Calculated properties

Crystal & Space group & System & Functional & Remark & Result \\
\hline
Mg3 Ni5 O8 & R-3m & Cu-on-Ni substitution (CuNi) (site 1 of 3), 1 out of 10 & HSE & not the ground state; doubtful & theoretical width of the largest electronic gap close to E_F 2.192 eV; theoretical ε(lowest unoccupied) − ε(highest occupied) 0.000 eV; total spin magnetic moment of the cell 17 Bohr magnetons; highest spin moment of any atom 1.732 Bohr magnetons \\
Cr1 Ru2 & C2/m & - & r2SCAN+SOC & - & density of states N(E) averaged over approximately E_F ± 0.2 eV 0.977 states/eV per atom \\